Relaxed structures from a DFT study of Hf on Si's site near the interface of SiO2 on Si0.75Ge0.25(001) strained to Si

They can include metastable forms and reference structures, such as a clean host or a free molecule. Learned potentials proposed many of the starting structures, and made any amorphous part.

A periodic cell (Ge40H12HfO138Si225), relaxed in HSE06:
416
Lattice="10.8886 10.8886 0 -10.8886 10.8886 0 0.5327 0.1803 30.2467" pbc="T T T"
O -8.063 8.196 0.184
O 2.828 8.197 0.174
O -2.551 2.709 0.284
O -2.553 13.6 0.277
Si 1.671 7.104 0.612
Si 3.95 9.318 0.643
Si -6.481 15.019 0.641
Si 4.417 15.013 0.642
Si 1.669 17.989 0.614
Si 1.276 1.284 0.737
Si -6.944 9.32 0.65
Si 1.287 12.163 0.714
Si -3.425 7.378 0.787
Si -1.734 9.11 0.759
Si -3.631 12.456 0.777
Si 7.259 12.45 0.775
Si -3.427 18.259 0.787
Si -1.738 19.989 0.764
Si -1.443 3.785 0.866
Si -1.439 14.67 0.858
Si 2.832 5.429 1.865
Si 2.832 16.31 1.86
Si -2.567 5.524 1.996
Si -5.298 8.205 1.959
Si 0.101 8.205 1.976
Si 5.593 8.204 1.957
Si -8.067 10.92 1.984
Si 2.827 10.921 1.976
Si -2.564 16.407 1.992
Si 0.099 19.087 1.979
Si 8.305 10.848 2.105
Si -2.586 10.852 2.107
Si -5.209 13.655 2.052
Si 5.684 13.651 2.055
Si 0.072 2.633 2.199
Si 0.067 13.5 2.183
Si 1.524 4.084 3.333
Si -6.675 6.78 3.268
Si 4.217 6.784 3.269
Si 1.48 9.549 3.347
Si -6.675 12.293 3.322
Si 4.215 12.291 3.322
Si 1.52 14.958 3.32
Si -3.891 4.142 3.403
Si -1.18 6.809 3.383
Si -9.413 9.545 3.351
Si -4.024 9.552 3.413
Si 6.867 9.55 3.412
Si -3.891 15.031 3.399
Si -1.182 17.691 3.384
Si -1.262 12.173 3.519
Si 9.629 12.173 3.516
Si -8.012 8.169 4.663
Si -2.583 8.188 4.716
Si 2.881 8.173 4.66
Si -8.002 13.647 4.718
Si 2.884 13.644 4.716
Ge -5.343 16.339 4.744
Ge 5.541 16.336 4.746
Si -2.583 19.073 4.715
Si -2.57 2.752 4.78
Ge 0.155 5.419 4.764
Ge 0.135 10.823 4.836
Ge -5.374 10.916 4.783
Ge 5.516 10.913 4.782
Si -2.572 13.644 4.779
Ge 0.154 16.296 4.757
Ge 0.133 21.71 4.839
Ge -3.936 6.836 6.146
Ge 1.55 6.834 6.133
Si -6.723 9.503 6.133
Si 4.168 9.502 6.134
Si -6.682 14.968 6.15
Ge -3.935 17.724 6.148
Ge 1.543 17.714 6.132
Si -1.214 4.058 6.169
Si -1.265 9.481 6.184
Ge -9.361 12.28 6.15
Ge -3.952 12.297 6.173
Ge 1.527 12.28 6.153
Ge 6.937 12.292 6.173
Si -1.215 14.946 6.171
Si 4.2 14.965 6.152
Si -1.268 20.364 6.186
Si -2.571 5.422 7.513
Si 2.887 5.442 7.535
Si -5.339 8.196 7.522
Si 0.128 8.158 7.522
Si 5.55 8.194 7.524
Si -8.032 10.868 7.528
Si -2.585 10.885 7.538
Si 2.859 10.866 7.528
Si 8.302 10.877 7.541
Si -5.33 13.65 7.545
Si 5.554 13.643 7.542
Si -2.571 16.312 7.519
Si 2.879 16.327 7.54
Si 0.121 19.039 7.527
Si 0.133 2.725 7.552
Si 0.13 13.614 7.555
Si 1.531 4.064 8.876
Si -1.222 6.792 8.858
Si 4.214 6.828 8.902
Si -3.959 9.533 8.879
Si 1.491 9.509 8.878
Si 6.928 9.527 8.887
Si -6.694 12.271 8.857
Si -1.248 12.26 8.909
Si 4.194 12.265 8.861
Si 9.643 12.255 8.902
Si -3.925 14.967 8.894
Si 1.522 14.952 8.887
Si 6.962 14.961 8.883
Si -1.23 17.678 8.875
Si 4.21 17.718 8.898
Si 1.488 20.395 8.875
Ge 0.137 5.409 10.245
Si -2.574 8.161 10.195
Si -2.589 19.041 10.218
Si 2.855 8.189 10.267
Ge -5.348 10.915 10.253
Ge 0.117 10.858 10.279
Ge 5.538 10.906 10.26
Si -7.996 13.623 10.258
Si -2.583 13.631 10.293
Si 2.888 13.617 10.26
Si 8.303 13.623 10.281
Ge -5.3 16.328 10.283
Ge 0.126 16.293 10.265
Ge 5.587 16.322 10.267
Si 2.854 19.081 10.267
Ge 0.114 21.743 10.278
Si -1.277 9.467 11.627
Si 9.605 9.468 11.631
Si -1.217 4.064 11.658
Ge -3.887 6.824 11.656
Ge 1.522 6.784 11.673
Si -6.712 9.566 11.65
Si 4.171 9.556 11.659
Ge -9.348 12.254 11.656
Ge -3.99 12.3 11.704
Ge 1.534 12.255 11.668
Ge 6.904 12.291 11.703
Si 4.233 14.945 11.665
Si -6.659 14.951 11.676
Si -1.226 14.954 11.695
Ge -3.903 17.713 11.701
Ge 1.522 17.676 11.675
Si -5.306 8.231 12.942
Si 0.148 2.719 13.008
Si -2.526 5.427 13.048
Si 0.054 8.101 13.003
Si 5.551 8.229 12.991
Si -2.643 10.815 12.973
Si 8.238 10.804 12.989
Si 0.153 13.609 13.038
Si 2.932 16.302 13.048
Si 0.05 18.994 13.003
Si 2.92 5.414 13.061
Si -8.019 10.898 13.102
Si 2.859 10.883 13.103
Si 5.541 13.666 13.146
Si -2.543 16.312 13.101
Si -5.353 13.671 13.157
Si -1.275 12.179 14.241
Si 9.626 12.183 14.223
Si 1.426 9.432 14.305
Si 4.319 17.757 14.307
Si 1.436 20.328 14.287
Si 1.544 4.038 14.379
Si 4.264 6.874 14.362
Si -3.998 9.51 14.389
Si 6.878 9.509 14.425
Si 1.566 14.94 14.393
Si 7.015 15.021 14.444
Si -1.239 6.784 14.477
Si -6.712 12.296 14.536
Si 4.177 12.28 14.516
Si -3.911 15.016 14.498
Si -1.235 17.69 14.5
Si 0.016 10.758 15.575
Si 10.902 10.756 15.558
Si 2.869 19.042 15.608
Si 2.806 8.15 15.689
Si -2.517 13.527 15.694
Si 8.385 13.545 15.663
Ge 0.2 5.385 15.798
Ge -5.052 5.743 15.787
Ge 5.76 5.729 15.846
Si -2.619 8.205 15.779
Si 8.245 8.188 15.819
Ge 0.229 16.308 15.815
Si 2.989 2.945 15.914
Ge -5.306 10.891 15.858
Ge 5.564 10.912 15.884
Si 3.035 13.823 15.901
O 1.074 11.765 16.313
O -9.837 11.725 16.369
Si -0.806 3.588 16.975
Si 4.167 4.577 17.046
Si 9.375 9.796 17.029
Si -0.808 14.504 16.955
Si 4.301 15.423 16.983
Si 1.956 17.44 17.022
Si 1.801 6.569 17.098
Si -6.911 9.583 17.058
Si 3.961 9.598 17.087
Si -1.477 9.752 17.057
Si -3.613 12.024 17.122
Si 7.266 12.092 17.106
O 2.31 2.611 17.425
Si 0.825 12.91 17.432
O 2.335 13.517 17.408
Si 0.814 1.977 17.492
Ge 6.924 7.138 17.533
Ge -3.931 7.176 17.499
O 3.13 16.431 17.516
O 3.006 5.594 17.62
O -2.527 10.894 17.615
O 8.344 10.955 17.563
H -7.862 10.505 17.734
H 3.026 10.522 17.784
H -1.264 3.993 18.314
O -5.963 14.787 18.311
H -1.275 14.849 18.307
O 5.077 14.848 18.287
O 1.104 7.227 18.411
O -0.895 8.966 18.371
O -4.185 12.818 18.426
O 6.835 12.913 18.448
O 1.441 18.127 18.391
O -0.919 19.988 18.376
Si -5.539 8.566 18.605
Si 5.332 8.568 18.629
O 0.339 12.166 18.781
O 0.391 1.226 18.866
Si -0.245 7.701 19.149
Si -4.693 14.197 19.095
Si 6.352 14.309 19.099
O -3.31 4.486 19.152
O -1.277 6.443 19.207
O -3.464 15.246 19.156
O -1.386 17.026 19.286
Si -2.85 6.035 19.395
O -4.99 9.883 19.438
O 5.901 9.886 19.448
Si -2.975 16.771 19.404
Hf -0.148 18.534 19.363
O -6.076 7.535 19.77
O 4.75 7.566 19.8
Si 0.027 1.35 20.433
Si 0.053 12.213 20.365
O 0.172 8.218 20.622
O -5.185 13.931 20.591
O 5.847 14.062 20.598
O 9.318 12.109 20.726
O -1.535 12.173 20.735
O 0.55 2.793 20.895
Si -5.249 10.431 20.943
Si 5.639 10.457 20.945
O 0.698 13.585 20.889
O -3.105 6.315 20.988
O 0.704 10.86 20.986
O 4.679 11.75 21.021
O -3.276 17.158 20.967
O -6.326 11.628 21.062
O 0.382 19.248 21.081
O -10.14 11.021 21.239
O 3.143 2.927 21.306
O 3.274 13.945 21.279
Si -6.253 7.676 21.377
Si 4.548 7.74 21.401
O 7.068 10.867 21.543
O -3.853 11.002 21.493
Si -6.285 13.188 21.496
Si 4.73 13.303 21.475
O 1.604 5.068 21.615
Si 0.032 9.509 21.583
O 1.592 15.964 21.638
O 3.101 18.214 21.722
Si 1.696 3.449 21.814
O 3.023 7.358 21.757
O -5.841 9.186 21.8
O 4.913 9.273 21.784
O -1.555 9.781 21.789
Si -2.301 11.215 21.807
Si 1.79 14.338 21.801
Si 8.581 11.235 21.883
Si 0.151 20.578 21.948
O 9.429 9.873 22.075
O -5.327 6.655 22.207
O 5.482 6.759 22.269
Si -3.824 6.115 22.43
Si -3.945 16.995 22.432
Si 2.32 6.155 22.568
Si 2.333 17.075 22.564
O -3.854 4.569 22.929
O -4.018 15.437 22.875
O 0.732 9.222 22.997
O -5.757 13.391 23.013
O 5.235 13.473 23.004
O 1.358 2.976 23.315
O -2.177 11.866 23.271
O 8.606 12.048 23.267
O 1.494 13.825 23.298
O 3.442 5.306 23.365
O 3.43 16.223 23.385
O 0.812 20.352 23.403
O -3.133 6.99 23.605
O -3.183 17.816 23.6
O 1.354 17.758 23.634
O 1.319 6.764 23.668
Si -4.766 14.368 23.84
Si 6.196 14.439 23.88
H 1.941 14.223 24.05
H 1.833 3.343 24.065
Si 0.656 8.14 24.186
Si 0.648 19.03 24.325
O -0.896 18.653 24.459
O -0.86 7.817 24.553
Si -2.818 12.113 24.722
O -3.733 13.445 24.663
Si 8.036 12.163 24.764
O 7.127 13.5 24.806
Si 3.877 5.139 24.899
O -5.627 15.212 24.916
O 5.308 15.325 24.898
Si 3.885 16.067 24.913
Si -2.319 18.118 24.932
Si -2.291 7.251 24.961
O 7.179 10.828 25.149
O -3.7 10.812 25.159
O 2.679 4.253 25.547
O 1.398 8.721 25.476
O 4.047 6.581 25.585
O 2.722 15.132 25.555
O 4.003 17.505 25.617
O -1.585 12.374 25.732
O -2.141 5.845 25.764
O 9.299 12.356 25.753
O -2.153 16.733 25.767
O 1.256 19.34 25.772
O -2.949 8.381 25.924
O 7.934 8.387 25.879
O -5.454 8.847 25.97
O 5.427 8.847 25.965
H -8.163 10.515 26.002
Si 6.871 9.58 26.148
Si -4.012 9.577 26.167
H 2.865 10.661 26.159
O 0.753 2.683 26.413
O 0.753 13.591 26.404
Si -6.341 7.691 26.698
Si 4.536 7.679 26.669
Si 2.157 9.486 26.677
Si -8.77 9.408 26.751
Si -0.745 2.245 26.882
Si 2.018 3.579 26.856
Si -0.745 13.144 26.868
Si 2.026 14.475 26.856
O -1.523 3.631 27.225
Si -1.904 5.21 27.234
O -1.532 14.522 27.223
Si -1.915 16.102 27.237
O 3.236 8.418 27.29
O -7.6 8.452 27.371
O 6.917 10.21 27.647
O -7.755 13.536 27.551
O 3.127 13.538 27.568
O -3.977 10.213 27.661
O -5.58 15.061 27.67
O 5.312 15.054 27.665
O -5.47 6.847 27.779
O 5.393 6.855 27.779
O 1.081 9.976 27.784
O 1.618 15.677 27.839
O 1.618 4.772 27.853
O -0.694 6.046 27.941
O -0.704 16.934 27.945
O 1.15 20.912 27.887
O -5.526 12.362 28.012
O 5.362 12.354 28.002
O -3.271 5.382 28.067
O -0.564 12.079 28.082
O 10.322 12.077 28.103
O -3.283 16.283 28.066
Si -6.323 13.742 28.261
Si 4.57 13.735 28.26
Si 6.038 16.348 28.343
Si -4.864 16.36 28.344
Si -4.736 11.145 28.743
Si 6.157 11.14 28.733
Si 0.581 5.545 28.812
Si 0.119 10.785 28.798
Si 10.998 10.798 28.847
Si 0.579 16.437 28.806
O 9.906 9.744 29.427
O -0.973 9.759 29.426
O 1.398 6.739 29.528
O 1.394 17.631 29.527
H -3.169 7.314 29.601
O -5.774 10.216 29.568
O 5.122 10.207 29.557
H -3.171 18.201 29.601
O -3.66 11.842 29.715
O 7.229 11.842 29.707
O 4.4 14.048 29.84
O -6.509 14.059 29.839
O 0.014 4.491 29.882
O 0.022 15.375 29.875
O -5.115 16.272 29.948
O 5.784 16.262 29.947
H 2.363 2.352 29.962
H 2.377 13.282 29.986
O 0.941 11.266 30.097
O -10.032 11.286 30.187
